First-principles data

Crystal  Space group  System  Theory  Remark  Result  lab value
MgW₂O₆  No. 31  Ca_Mg defect, site fraction 1/4  HSE06  -  mean density of states in a window of roughly ±0.4 eV centred on EF 0.229 states/eV per atom  -
Ge₂Se₃  No. 166  Sb_Se defect (6-fold site), site fraction 1/21  vdW-DF3-opt2  -  mean density of states in a window of roughly ±0.4 eV centred on EF 0.422 states/eV per atom  -
RuAgO₄  No. 15  Mn_Ru defect, site fraction 1/4  HISS  -  mean density of states in a window of roughly ±0.4 eV centred on EF 0.188 states/eV per atom  -
CrPt  No. 123  -  HSE06  -  mean density of states in a window of roughly ±0.4 eV centred on EF 0.607 states/eV per atom; spin polarization near the Fermi level 34.03 %; maximum site-projected spin moment 3.103 Bohr magnetons  CrPt (CuAu (L1_0) type, P4/mmm): ordered moment = 2.24 μB (for Cr, 298 K, neutron diffraction)
RhPt₃Al₄  No. 146  Pb_Al defect (next to 6 Al, 5 Pt and 2 Rh), site fraction 1/16  PBEsol  -  mean density of states in a window of roughly ±0.4 eV centred on EF 0.395 states/eV per atom  -
NbAu₂  No. 191  Ge_Au defect, site fraction 1/18  LDA  -  mean density of states in a window of roughly ±0.4 eV centred on EF 0.593 states/eV per atom  -
YZrCu₄Si₄  No. 123  Fe_Cu defect, 6.25% Fe doping  r2SCAN  -  mean density of states in a window of roughly ±0.4 eV centred on EF 0.227 states/eV per atom; spin polarization near the Fermi level -4.83 %; net magnetic moment of the simulation cell (spin only) 1.649 Bohr magnetons; maximum site-projected spin moment 1.808 Bohr magnetons  -
ScZr₂Al  No. 123  Hf_Zr defect, site fraction 1/16  r2SCAN  -  mean density of states in a window of roughly ±0.4 eV centred on EF 0.913 states/eV per atom  -
TaRhCu₂  No. 119  Rh_Cu⁰ defect (site 1 of 2), periodic cell with 36 atoms  r2SCAN  -  mean density of states in a window of roughly ±0.4 eV centred on EF 0.502 states/eV per atom  -
Nb5Pt  P-1  -  PBEsol  -  mean density of states in a window of roughly ±0.4 eV centred on EF 0.820 states/eV per atom; G_VRH 65.70 GPa; Young's modulus E in the Hill approximation 178.2 GPa; Poisson's ratio (Voigt–Reuss–Hill average) 0.356; longitudinal sound speed in the polycrystalline material 5.244 km/s; S-wave velocity of the polycrystalline material 2.479 km/s  -
SrGa2Al6  P4/mmm  Si substituting for Al (site 2 of 3), 1 in 24  HISS+SOC  -  mean density of states in a window of roughly ±0.4 eV centred on EF 0.354 states/eV per atom  -
L12 PdCu3  Pm-3m  Pt substituting for Cu, 1 in 24  PBEsol  -  mean density of states in a window of roughly ±0.4 eV centred on EF 0.443 states/eV per atom  -
Mg₂Ti₃In  No. 38  -  AM05  -  mean density of states in a window of roughly ±0.4 eV centred on EF 1.083 states/eV per atom  -
NbV₄B₆  No. 65  -  PBEsol  -  mean density of states in a window of roughly ±0.4 eV centred on EF 0.358 states/eV per atom  -
ZrPt₆Zn₅  No. 12  v_Zn⁰ defect (site 3 of 3), periodic cell with 36 atoms  HSE06  doubtful  mean density of states in a window of roughly ±0.4 eV centred on EF 0.210 states/eV per atom  -
Hf₃Ge₂  No. 127  -  HSE06  -  mean density of states in a window of roughly ±0.4 eV centred on EF 0.493 states/eV per atom  -
Sr₂Au₄Zn₃Ga  No. 115  v_Zn⁰ defect (4-fold site), periodic cell with 30 atoms  HSE06  -  mean density of states in a window of roughly ±0.4 eV centred on EF 0.376 states/eV per atom  -
ordered Sn₀.₁₂₅Ge₀.₈₇₅  No. 6  v_Ge⁰ defect (site 11 of 14), periodic cell with 32 atoms  GFN1-xTB (tight binding)  -  mean density of states in a window of roughly ±0.4 eV centred on EF 0.261 states/eV per atom  -
ordered PtSSe₀.₇₅Te₀.₂₅  No. 156  v_S⁰ defect (site 4 of 4), periodic cell with 36 atoms  rVV10  -  mean density of states in a window of roughly ±0.4 eV centred on EF 0.296 states/eV per atom  -
Sr₂Pd₃P₃  No. 71  Ca_Sr defect (next to 6 P and 8 Pd), 12.5% Ca doping  r²SCAN+SOC  -  mean density of states in a window of roughly ±0.4 eV centred on EF 0.342 states/eV per atom  -
Ti₅C₃P₂  No. 166  B_C defect (site 1 of 2), site fraction 1/12  PBEsol  -  mean density of states in a window of roughly ±0.4 eV centred on EF 0.435 states/eV per atom  -
Pt₂AgGa  No. 123  -  PBEsol  -  mean density of states in a window of roughly ±0.4 eV centred on EF 0.256 states/eV per atom  -
CaPd₄Au₈  No. 12  v_Au⁰ defect (14-fold site), periodic cell with 26 atoms  r2SCAN  -  mean density of states in a window of roughly ±0.4 eV centred on EF 0.389 states/eV per atom  -
TiMoCN  No. 164  v_Ti⁰ defect (next to 6 N), periodic cell with 32 atoms  OFR2  -  mean density of states in a window of roughly ±0.4 eV centred on EF 0.412 states/eV per atom  -
ordered LaIr₂As₀.₅P₁.₅  No. 115  -  AM05  -  mean density of states in a window of roughly ±0.4 eV centred on EF 0.486 states/eV per atom  -
La₂Rh₃Zn  No. 166  Cu_Zn defect, site fraction 1/4  HSE06  -  mean density of states in a window of roughly ±0.4 eV centred on EF 0.364 states/eV per atom  -
YIrPtSi2  P4/nmm  -  r2SCAN  -  mean density of states in a window of roughly ±0.4 eV centred on EF 0.296 states/eV per atom  -
ordered ScP₀.₂As₀.₈  No. 71  -  PBEsol  -  mean density of states in a window of roughly ±0.4 eV centred on EF 0.156 states/eV per atom  -
La₃Pt₂Si₄  No. 12  v_La⁰ defect (site 2 of 2), periodic cell with 27 atoms  r2SCAN  -  mean density of states in a window of roughly ±0.4 eV centred on EF 0.556 states/eV per atom  -
La2Pt4GeSi3  P-4m2  neutral Si vacancy (5-fold site), 30-atom cell  PBEsol  -  mean density of states in a window of roughly ±0.4 eV centred on EF 0.534 states/eV per atom  -
La₂PdAu₃Ge₄  No. 99  -  BEEF-vdW  -  mean density of states in a window of roughly ±0.4 eV centred on EF 0.412 states/eV per atom  -
SrLaTi₂O₆  No. 31  Sr_La⁰ defect, periodic cell with 40 atoms  OFR2  -  mean density of states in a window of roughly ±0.4 eV centred on EF 0.249 states/eV per atom  -